First-principles data

1. TaRe (space group Cmmm), (100) surface, 11.0 Å film: DFT (PBE) work function 3.98 eV
2. Ni2Ga2S4BrCl3, sheet: DFT-LDA (remark: doubtful) work function 5.94 eV
3. Sr<sub>2</sub>Pt<sub>2</sub>Cd (space group Immm), (100) surface, 9.1 Å slab: r2SCAN meta-GGA work function 2.98 eV
4. SnCuO<sub>2</sub> (space group P4/nmm), (100) surface, 7.7 Å slab: revPBE+D3(BJ) work function 4.48 eV
5. Li<sub>2</sub>Au<sub>5</sub> (space group C2/m), (100) surface, 4.7 Å slab: DFT (PBE) work function 4.92 eV
6. CsCl-type VFe, (110) surface, 6.0 Å slab: DFT (PBEsol) work function 4.67 eV
7. HfSSe, substitutional Bi impurity at the Hf site (Bi<sub>Hf</sub>) in a sheet, 25% Bi doping: r2SCAN meta-GGA (remark: doubtful) work function 6.06 eV
8. NiAg<sub>3</sub> (space group P4/mmm), (110) surface, 8.0 Å slab: DFT (PBEsol) work function 4.55 eV
9. Fe3NiP2 (space group Pmn21), (100) surface, 7.0 Å film: DFT (PBEsol) work function 4.80 eV
10. IrNiSi<sub>2</sub> (space group Pmn2<sub>1</sub>), (100) surface, 7.0 Å slab: DFT (PBE) work function 4.85 eV
11. TlGaSeTe (space group R3m), sheet, 4 layers: PBE+D3(BJ) (remark: doubtful) work function 5.75 eV
12. ZrPtSi<sub>2</sub> (space group Pmc2<sub>1</sub>), (010) surface, 20.8 Å slab: revPBE work function 2.30 eV
13. LaB<sub>6</sub> (space group Pm-3m), (110) surface, 11.7 Å slab: DFT-LDA work function 5.09 eV [measured: work function = 2.5 eV (single crystal, (110) face, 298 K, clean, photoelectron spectroscopy)]
14. fcc Ti, (110) surface, 7.2 Å slab: rev-vdW-DF2 work function 3.38 eV [measured: Ti (hcp, P63/mmc): work function = 4.33 eV]
15. hcp Fe (space group P63/mmc), (11-20) surface, 7.3 Å film: MS2 (remark: doubtful) work function 4.65 eV [measured: Fe (α, Im-3m): work function = 4.5 eV (polycrystal, Richardson value with fitted prefactor, thermionic emission)]
16. MgSiTe₃ (space group No. 160), atomically thin sheet, N = 2 layers: DFT-LDA (remark: doubtful) work function 5.09 eV